pristine GaN(101̄0), surface Ga atom (bonded to 3 N, and to Cl of the adsorbate; 0.1 Å below the adsorbate-free surface's top heavy atom; one of 2 alike) beside reacted Si2Cl6 (split into Cl4Si2 (on Ga and N) and 2 × Cl (on Ga)), coverage 1.01 per nm² | r2SCAN ΔSCF on r2SCAN+rVV10 geometries (remark: its lab check passed, but had no case like this; other products may be lower) | core-level Ga 2p3/2 binding-energy shift (relative to the substrate's own line): 1.24 eV | initial-state part of the Ga 2p3/2 shift (relative to the substrate's own line): 1.20 eV | final-state (screening) part of the Ga 2p3/2 shift (relative to the substrate's own line): 0.04 eV
clean β-Ga₂O₃(010) surface, surface Ga atom (bonded to 5 O; 1.7 Å below the adsorbate-free surface's top heavy atom) beside reacted GaEt3 (split into C4H10Ga (on O) and C2H5 (on Ga)), coverage 0.73 per nm² | PBEsol ΔSCF on r2SCAN+rVV10 geometries (remark: its lab check passed, but had no case like this; the surface is metastable, as it has a lower form; other products may be lower) | core-level Ga 2p3/2 binding-energy shift (relative to the substrate's own line): 0.35 eV
amorphous InGaZnO₄ with 6.9 OH groups/nm², Ga atom (in C2H6GaO; bonded to O and C, and to 2 O of the surface) of the adsorbed product of the step O-GaEt2* + H2O → O-GaEt(OH)* + C2H6 (earlier: GaEt3 binds at O-H and loses Et as C2H6), coverage 0.86 per nm² | r2SCAN ΔSCF on r2SCAN+rVV10 geometries (remark: not checked against measurements; one small patch, and a learned potential made the glass; the surface is metastable, as it has a lower form; the product may have lower forms) | core-level Ga 2p3/2 binding-energy shift (relative to Ga bonded to 3 C in gaseous GaEt3): -0.75 eV | initial-state part of the Ga 2p3/2 shift (relative to Ga bonded to 3 C in gaseous GaEt3): -0.19 eV | final-state (screening) part of the Ga 2p3/2 shift (relative to Ga bonded to 3 C in gaseous GaEt3): -0.56 eV